Calculated properties

DFT (LDA) predicts that anatase TiO2 with 1 La for Ti and 1 P for Ti in 8 formula units (lowest arrangement found, stress-free, space group P1, the ideal anatase cell's axes a ≤ b, single domain at 0 K and fixed strain) (remark: the same calculation in r2SCAN+rVV10 missed its lab check; the anatase cell is probably only metastable; the anatase cell is partly reconstructed) has a b-axis large-signal dielectric constant κ for a ±1 MV/cm field swing of 25.9, a ΔP_b at 1 MV/cm (stiffer polarity) of 2.16 μC/cm2, a charged energy density for a b-axis field of 1 MV/cm with the dielectrically stiffer polarity of 1.06 J/cm³, an induced polarization ΔP at E = 1 MV/cm in the more polarizable sense of b of 2.26 μC/cm2 and an energy-storage density W at E = 1 MV/cm (E ∥ b, softer polarity) of 1.14 J/cm³.
DFT (LDA) predicts that an anatase cell of 8 TiO2 units with 2 Sc and 2 Sb occupying Ti positions (lowest in energy of the arrangements tried, relaxed to σ_ij = 0, P2221 space group, ideal anatase frame with a ≤ b, one domain, fixed-strain response at 0 K) (remark: the same calculation in r2SCAN+rVV10 missed its lab check) has a b-axis large-signal dielectric constant κ for a ±1 MV/cm field swing of 19.0, a change in polarization along b on applying 1 MV/cm of 1.59 μC/cm2 and an energy-storage density W at E = 1 MV/cm (E ∥ b) of 0.79 J/cm³.
DFT (LDA) gives rutile TiO2–SnO2 with (001) superlattice ordering (alternating 2 and 1 cation planes, relaxed to zero stress, space group P21/c, ideal rutile axes with a ≤ b, single-domain response at constant strain and 0 K) (remark: the same calculation in r2SCAN+rVV10 missed its lab check; the rutile cell can't hold a distortion that may lower it; its symmetry isn't settled; undoped rutile TiO2 comes out much too soft) an out-of-plane ε_r between E = ±1 MV/cm of 48.1, an out-of-plane ΔP at E = 1 MV/cm of 4.17 μC/cm2 and a stored energy density U at 1 MV/cm along the stacking direction of 2.08 J/cm³.
DFT (LDA) predicts that Y-substituted rutile TiO2 (12-f.u. supercell, 2 Y_Ti, 1 oxygen vacancy) (stress-free P1 phase, most stable arrangement tested, ideal rutile frame with a ≤ b, single-domain state at fixed strain and 0 K) (remark: the same calculation in r2SCAN+rVV10 missed its lab check; the rutile cell can't hold a distortion that may lower it; functionals disagree on whether it's polar; the soft mode is very sensitive to the pseudopotentials; the cell is polar, so this may be a frozen ferroelectric's response; undoped rutile TiO2 comes out much too soft) has a b-axis large-signal dielectric constant κ for a ±1 MV/cm field swing of 50.7, a ΔP_b at 1 MV/cm (stiffer polarity) of 4.21 μC/cm2, a charged energy density for a b-axis field of 1 MV/cm with the dielectrically stiffer polarity of 2.09 J/cm³, an induced polarization ΔP at E = 1 MV/cm in the more polarizable sense of b of 4.60 μC/cm2 and an energy-storage density W at E = 1 MV/cm (E ∥ b, softer polarity) of 2.31 J/cm³.
r2SCAN+rVV10 with PBEsol's Born charges and ε∞ gives rutile TiO2 ((101) film at +3% biaxial strain, space group P1, the ideal rutile cell's axes, single domain at 0 K and fixed strain) (remark: this method missed its lab check; undoped rutile TiO2 comes out much too soft) an effective out-of-plane k value over ±1 MV/cm of 198, an out-of-plane induced polarization at 1 MV/cm (stiffer sense) of 17.12 μC/cm2 and an energy-storage density W at 1 MV/cm normal to the film in the stiffer sense of 8.94 J/cm³.
DFT (LDA) predicts that rock-salt MgO with 1 Be for Mg in 16 formula units ((001) film at +1% biaxial strain, space group Cm, pseudocubic axes a ≤ b, single domain at 0 K and fixed strain) (remark: not checked against measurements; r2SCAN+rVV10 misses the rise in permittivity seen in real (Be,Mg)O films) has an effective out-of-plane k value over ±1 MV/cm of 9.30, an out-of-plane induced polarization at 1 MV/cm (stiffer sense) of 0.73 μC/cm2 and an energy-storage density W at 1 MV/cm normal to the film in the stiffer sense of 0.36 J/cm³.
DFT (LDA) predicts that Sn-alloyed BaTiO3 perovskite with 5 Sn on the Ti sublattice per 8 formula units (one quasi-random cell, stress-free, space group Amm2, pseudocubic axes a ≤ b ≤ c, single domain at 0 K and fixed strain) (remark: not checked against measurements) has an effective k value along a over ±1 MV/cm of 27.9, an induced polarization along the a axis at E = 1 MV/cm of 2.38 μC/cm2 and a stored energy density at 1 MV/cm along a of 1.19 J/cm³.
DFT (PBEsol) gives a (001)-oriented rock-salt MgO/BeO superlattice (2 and 1 cation planes in turn, stress-free, space group Cc, pseudocubic axes a ≤ b, single domain at 0 K and fixed strain) (remark: not checked against measurements; the rock-salt cell is probably only metastable; functionals give different forms of the rock-salt cell; functionals give different space groups; r2SCAN+rVV10 misses the rise in permittivity seen in real (Be,Mg)O films) an out-of-plane ε_r between E = ±1 MV/cm of 10.1, a polarization induced by 1 MV/cm (normal to the layers, in the stiffer sense) of 0.81 μC/cm², an energy density stored at 1 MV/cm (normal to the layers, in the stiffer sense) of 0.40 J/cm³, a polarization induced by 1 MV/cm (normal to the layers, in the softer sense) of 0.81 μC/cm² and an energy density stored at 1 MV/cm (normal to the layers, in the softer sense) of 0.41 J/cm³.
DFT (LDA) predicts that Ga-substituted rutile TiO2 (24-f.u. supercell, 2 Ga_Ti, 1 oxygen vacancy) (lowest arrangement found, stress-free, space group Amm2, the ideal rutile cell's axes a ≤ b, single domain at 0 K and fixed strain) (remark: the same calculation in r2SCAN+rVV10 missed its lab check; the cell is polar, so this may be a frozen ferroelectric's response; undoped rutile TiO2 comes out much too soft) has a large-signal permittivity along c over ±1 MV/cm of 220, an induced polarization along c at 1 MV/cm of 19.40 μC/cm2 and a dielectric energy density at an applied field of 1 MV/cm in the c direction of 8.43 J/cm³.
r2SCAN+rVV10 with PBEsol's Born charges and ε∞ gives LaAlO3 perovskite (film orientation: (110), biaxial strain: +2%, space group: C2/c, axes: pseudocubic with a ≤ b, single domain, fixed strain, 0 K) (remark: not checked against measurements) an effective out-of-plane k value over ±1 MV/cm of 26.0, a P_ind normal to the film (E = 1 MV/cm) of 2.22 μC/cm2 and an energy density ∫E dP on charging to 1 MV/cm along the surface normal of 1.11 J/cm³.
DFT (PBEsol) predicts that rutile TiO2–HfO2 with (100) superlattice ordering (5 and 1 cation planes in turn, stress-free, space group P2, the ideal rutile cell's axes, single domain at 0 K and fixed strain) (remark: the same calculation in r2SCAN+rVV10 missed its lab check; the rutile cell can't hold a distortion that may lower it; functionals disagree on whether it's polar; the cell is polar, so this may be a frozen ferroelectric's response; undoped rutile TiO2 comes out much too soft) has an out-of-plane ε_r between E = ±1 MV/cm of 91.7, an out-of-plane ΔP at E = 1 MV/cm of 8.03 μC/cm2 and a stored energy density U at 1 MV/cm along the stacking direction of 4.04 J/cm³.
r2SCAN+rVV10 with PBEsol's Born charges and ε∞ gives rutile TiO2–GeO2 with (100) superlattice ordering (3 cation layers alternating with 3, unstressed P2/m phase, parent rutile axes, single-domain state at 0 K, strain held fixed) (remark: this method missed its lab check; undoped rutile TiO2 comes out much too soft) an out-of-plane ε_r between E = ±1 MV/cm of 26.3, an out-of-plane ΔP at E = 1 MV/cm of 2.24 μC/cm2 and a stored energy density U at 1 MV/cm along the stacking direction of 1.12 J/cm³.
r2SCAN+rVV10 with PBEsol's Born charges and ε∞ gives (Ba, Ta) co-doped rutile TiO2 with 1 Ba and 2 Ta on Ti sites in 8 formula units (lowest-energy configuration found, relaxed at zero stress, space group Cm, ideal rutile axes a ≤ b, single domain, clamped, 0 K) (remark: this method missed its lab check; the rutile cell is probably only metastable; the rutile cell is partly reconstructed; undoped rutile TiO2 comes out much too soft) a large-signal permittivity along c over ±1 MV/cm of 29.7, a polarization change ΔP from 0 to 1 MV/cm along the stiffer of the ±c directions of 2.50 μC/cm2, a stored energy density at 1 MV/cm along c (stiffer field polarity) of 1.24 J/cm³, a change in c-axis polarization on applying 1 MV/cm along c with the softer polarity of 2.59 μC/cm2 and a W_st at 1 MV/cm (field along the softer of ±c) of 1.30 J/cm³.
r2SCAN+rVV10 with PBEsol's Born charges and ε∞ predicts that SrTiO3 perovskite ((001) film at +1% biaxial strain, space group Ima2, pseudocubic axes a ≤ b, single domain at 0 K and fixed strain) (remark: this method missed its lab check; the cell is polar, so this may be a frozen ferroelectric's response; omits the quantum motion that keeps real SrTiO3 non-polar) has an effective out-of-plane k value over ±1 MV/cm of 150, a P_ind normal to the film (E = 1 MV/cm) of 13.20 μC/cm2 and an energy density ∫E dP on charging to 1 MV/cm along the surface normal of 5.73 J/cm³.
r2SCAN+rVV10 with PBEsol's Born charges and ε∞ gives perovskite PrScO3 (stress-free, space group Pnma, pseudocubic axes a ≤ b ≤ c, single domain at 0 K and fixed strain) (remark: not checked against measurements) a large-signal permittivity along c over ±1 MV/cm of 24.3, an induced polarization along c at 1 MV/cm of 2.06 μC/cm2 and a dielectric energy density at an applied field of 1 MV/cm in the c direction of 1.03 J/cm³.
DFT (LDA) predicts that perovskite LaYO3 (stress-free, space group Pnma, pseudocubic axes a ≤ b ≤ c, single domain at 0 K and fixed strain) (remark: not checked against measurements) has a large-signal permittivity along c over ±1 MV/cm of 60.3, an induced polarization along c at 1 MV/cm of 5.25 μC/cm2 and a dielectric energy density at an applied field of 1 MV/cm in the c direction of 2.74 J/cm³.
DFT (PBEsol) predicts that Ruddlesden-Popper Sr3Ti2O7 with 2 Zr for Ti in 2 formula units (lowest arrangement found, stress-free, space group P21, the ideal Ruddlesden-Popper cell's axes a ≤ b, single domain at 0 K and fixed strain) (remark: the same calculation in r2SCAN+rVV10 missed its lab check; functionals disagree on whether it's polar) has a b-axis large-signal dielectric constant κ for a ±1 MV/cm field swing of 75.3, a ΔP_b at 1 MV/cm (stiffer polarity) of 5.92 μC/cm2, a charged energy density for a b-axis field of 1 MV/cm with the dielectrically stiffer polarity of 2.87 J/cm³, an induced polarization ΔP at E = 1 MV/cm in the more polarizable sense of b of 7.24 μC/cm2 and an energy-storage density W at E = 1 MV/cm (E ∥ b, softer polarity) of 2.95 J/cm³.
DFT (PBEsol) predicts that Ca3Ti2O7 in the Ruddlesden-Popper structure ((001) film at 0% biaxial strain, space group Cmc21, the ideal Ruddlesden-Popper cell's axes a ≤ b, single domain at 0 K and fixed strain) (remark: the same calculation in r2SCAN+rVV10 missed its lab check; the cell is polar, so this may be a frozen ferroelectric's response) has an effective out-of-plane k value over ±1 MV/cm of 26.8, a P_ind normal to the film (E = 1 MV/cm) of 2.28 μC/cm2 and an energy density ∫E dP on charging to 1 MV/cm along the surface normal of 1.14 J/cm³.
DFT (PBEsol) gives Al-substituted rutile TiO2 (8-f.u. supercell, 2 Al_Ti, 1 oxygen vacancy) (lowest arrangement found, (101) film at 0% biaxial strain, space group Cm, the ideal rutile cell's axes, single domain at 0 K and fixed strain) (remark: the same calculation in r2SCAN+rVV10 missed its lab check; undoped rutile TiO2 comes out much too soft) an effective out-of-plane k value over ±1 MV/cm of 65.8, an out-of-plane induced polarization at 1 MV/cm (stiffer sense) of 5.52 μC/cm2 and an energy-storage density W at 1 MV/cm normal to the film in the stiffer sense of 2.68 J/cm³.
DFT (LDA) gives TiO2 in the anatase structure with Ti-site substitution of 1 Sn per 8 f.u. ((001) film, -2% epitaxial strain, P-42m phase, ideal anatase axes, a ≤ b, monodomain, at constant strain and T = 0 K) (remark: the same calculation in r2SCAN+rVV10 missed its lab check; its symmetry isn't settled) an effective out-of-plane k value over ±1 MV/cm of 22.1, a P_ind normal to the film (E = 1 MV/cm) of 1.87 μC/cm2 and an energy density ∫E dP on charging to 1 MV/cm along the surface normal of 0.93 J/cm³.
DFT (LDA) predicts that perovskite (SrTiO3)_4 containing 1 Sr-site La and 1 Ti-site Al (lowest arrangement found, (111) film clamped to the lattice of SrRuO3, space group P1, pseudocubic axes a ≤ b ≤ c, single domain at 0 K and fixed strain) (remark: the same calculation in r2SCAN+rVV10 missed its lab check; functionals disagree on how polar it is; for one orientation of the dopants; the cell is polar, so this may be a frozen ferroelectric's response; omits the quantum motion that keeps real SrTiO3 non-polar) has an effective out-of-plane k value over ±1 MV/cm of 98.1, an out-of-plane induced polarization at 1 MV/cm (stiffer sense) of 7.43 μC/cm2 and an energy-storage density W at 1 MV/cm normal to the film in the stiffer sense of 3.44 J/cm³.
DFT (LDA) predicts that rutile TiO2–ZrO2 with (110) superlattice ordering (alternating 2 and 2 cation planes, relaxed to zero stress, space group P-1, ideal rutile axes with a ≤ b, single-domain response at constant strain and 0 K) (remark: the same calculation in r2SCAN+rVV10 missed its lab check; undoped rutile TiO2 comes out much too soft) has an out-of-plane ε_r between E = ±1 MV/cm of 50.6, an out-of-plane ΔP at E = 1 MV/cm of 4.39 μC/cm2 and a stored energy density U at 1 MV/cm along the stacking direction of 2.19 J/cm³.
DFT (LDA) predicts that perovskite CaTiO3 with 1 Y for Ti and 1 Nb for Ti in 8 formula units (lowest arrangement found, stress-free, space group P1, pseudocubic axes a ≤ b ≤ c, single domain at 0 K and fixed strain) (remark: the same calculation in r2SCAN+rVV10 missed its lab check; the cell is polar, so this may be a frozen ferroelectric's response; r2SCAN+rVV10 overestimates undoped CaTiO3's permittivity) has an effective k value along a over ±1 MV/cm of 128, a P(1 MV/cm) − P(0) along a in the stiffer sense of 7.60 μC/cm2, an energy stored per unit volume at 1 MV/cm along a, in the less easily polarised sense of 3.36 J/cm³, a polarization change ΔP along a under 1 MV/cm applied in the dielectrically softer sense of 14.96 μC/cm2 and an energy storage density (ESD) at 1 MV/cm in the softer of the ±a directions of 8.17 J/cm³.
DFT (LDA) gives Sn-alloyed BaTiO3 perovskite with 6 Sn on the Ti sublattice per 8 formula units (one stress-free quasi-random supercell, space group: P4mm, pseudocubic axes: a ≤ b ≤ c, single domain, temperature: 0 K, strain: fixed) (remark: not checked against measurements) a b-axis large-signal dielectric constant κ for a ±1 MV/cm field swing of 26.6, a change in polarization along b on applying 1 MV/cm of 2.27 μC/cm2 and an energy-storage density W at E = 1 MV/cm (E ∥ b) of 1.13 J/cm³.